Compound  Space group  Method  Volume [Å³ per atom]
monoclinic Si₃CO₈  C2  DFT (r2SCAN)  11.6
orthorhombic TlPSSe₂  Immm  r2SCAN+SOC  27.7